Simulation summary

Mn3Ga, (10-10) film, about 9 Å thick, with Zn for the outermost Ga by DFT-HSE06 (remark: doubtful: the cells may be in different spin or electronic states, so their differences needn't come from the stated change) => D(E) averaged from about 0.2 eV below to about 0.2 eV above EF 0.408 states/eV per atom, spin polarisation of the electronic states near the Fermi level -20.64 %
La5Se4S (I4/mmm), (110) surface, 6.0 Å film by DFT-HSE06 => D(E) averaged from about 0.2 eV below to about 0.2 eV above EF 0.340 states/eV per atom
Al₅Cu (Pmmm) by DFT-PBEsol => D(E) averaged from about 0.2 eV below to about 0.2 eV above EF 0.347 states/eV per atom
WTa₂, (001)-cut slab, about 10 Å thick, with Ti for the outermost Ta by DFT-PBEsol => D(E) averaged from about 0.2 eV below to about 0.2 eV above EF 0.855 states/eV per atom
CaPd2Sn, (001) film, about 11 Å thick (on the ordered crystal's own axes), with Mg for the outermost Ca by DFT (LDA) => D(E) averaged from about 0.2 eV below to about 0.2 eV above EF 0.434 states/eV per atom
SnNiCuAg (R-3m), (10-10) surface, 6.3 Å film by DFT-r2SCAN => D(E) averaged from about 0.2 eV below to about 0.2 eV above EF 0.508 states/eV per atom
MgSc4AgZn2 (R-3m), (11-20) surface, 7.2 Å film by DFT (LDA) => D(E) averaged from about 0.2 eV below to about 0.2 eV above EF 1.289 states/eV per atom
Ru₆WTi₅ (Immm), (001) surface, 19.4 Å film by DFT (LDA) => D(E) averaged from about 0.2 eV below to about 0.2 eV above EF 0.620 states/eV per atom
Ti₂Ge, (10-10)-cut slab, about 12 Å thick, with W for the outermost Ti by DFT-PBEsol => D(E) averaged from about 0.2 eV below to about 0.2 eV above EF 0.767 states/eV per atom
Al₂Cu₂Ag (P4/mbm), (100) surface, 10.7 Å film by DFT-r2SCAN => D(E) averaged from about 0.2 eV below to about 0.2 eV above EF 0.218 states/eV per atom
Ca3Ga2Ge2 (Immm), (010) surface, 11.1 Å film by r2SCAN+SOC => D(E) averaged from about 0.2 eV below to about 0.2 eV above EF 0.373 states/eV per atom
Sn₄NiIr (P4/mmm), (101) surface, 14.5 Å film by DFT-PBEsol => D(E) averaged from about 0.2 eV below to about 0.2 eV above EF 0.335 states/eV per atom
Ga₂Ca₃Ge₄ (C2/m) by DFT-PBEsol => D(E) averaged from about 0.2 eV below to about 0.2 eV above EF 0.178 states/eV per atom, GH 29.95 GPa, VRH-averaged elastic modulus E 75.88 GPa, Poisson's ratio (Hill) 0.267, aggregate compressional wave velocity VP 4.478 km/s, speed of sound (shear waves, polycrystal) 2.526 km/s
BiSn₃Te₄ (R-3m), (10-10) surface, 4.0 Å film by DFT-HSE06 (remark: doubtful: the cells may differ in a second way, such as a distortion that only some of them made, so their differences needn't come from the stated change) => D(E) averaged from about 0.2 eV below to about 0.2 eV above EF 0.260 states/eV per atom
Ru₂TiSi, (110)-cut slab, about 15 Å thick, with Pb for the outermost Si by vdW-DF3-opt2 => D(E) averaged from about 0.2 eV below to about 0.2 eV above EF 0.467 states/eV per atom
Sc₂SiSe (R-3m), (10-10) surface, 10.9 Å film by DFT-r2SCAN => D(E) averaged from about 0.2 eV below to about 0.2 eV above EF 0.445 states/eV per atom
AlIrO₄ (Cmmm), (100) surface, 6.2 Å film by DFT-HSE06 => D(E) averaged from about 0.2 eV below to about 0.2 eV above EF 0.191 states/eV per atom
Co₆Ti₅Sc (Immm), (001) surface, 18.9 Å film by DFT-r2SCAN (remark: doubtful) => D(E) averaged from about 0.2 eV below to about 0.2 eV above EF 0.543 states/eV per atom, spin polarisation of the electronic states near the Fermi level 32.84 %, largest local spin magnetic moment μ_spin 1.392 μB
WNb₃Se₈ (Cm), free-standing 2D crystal, 2 layers by vdW-DF2 => D(E) averaged from about 0.2 eV below to about 0.2 eV above EF 0.577 states/eV per atom
Ni₂PtCo₃Fe₄ (P4mm) by DFT-HSE06 => D(E) averaged from about 0.2 eV below to about 0.2 eV above EF 0.287 states/eV per atom, spin polarisation of the electronic states near the Fermi level -23.25 %, largest local spin magnetic moment μ_spin 3.341 μB
Rh₃Nb (Pm-3m), (311) surface, 4.6 Å film by r2SCAN+rVV10 => D(E) averaged from about 0.2 eV below to about 0.2 eV above EF 1.043 states/eV per atom
Si₄CGe₃ (P3m1), (11-20) surface, 5.5 Å film by rev-vdW-DF2 (remark: doubtful) => D(E) averaged from about 0.2 eV below to about 0.2 eV above EF 0.192 states/eV per atom
CoPt5, (110) film, about 8 Å thick ({100} on the underlying cubic axes), with Fe for the outermost Co by DFT (LDA) => D(E) averaged from about 0.2 eV below to about 0.2 eV above EF 1.421 states/eV per atom, spin polarisation of the electronic states near the Fermi level -8.00 %, largest local spin magnetic moment μ_spin 3.122 μB
ZnAu₂Y₃ (P4/mmm), (110) surface, 7.5 Å film by DFT-HSE06 (remark: doubtful) => D(E) averaged from about 0.2 eV below to about 0.2 eV above EF 0.771 states/eV per atom